[r2SCAN+rVV10] SiOCH model surface of methylated a-SiO₂ (2.8 Si-CH₃/nm², 1.4 OH/nm²), H2 adsorbed on a full inhibitor layer of bis(dimethylamino)dimethylsilane (bound by SiMe2(NMe2)2 + H* → SiC4H12N* + C2H7N; 0.7 per nm²), 1.45 nm² periodic slab model (remark: one patch of a glass that a learned potential made; the slab may have a lower form): shortest distance from the molecule's H to the surface's O = 2.84 Å, net Bader charge of the adsorbed molecule = 0.00 e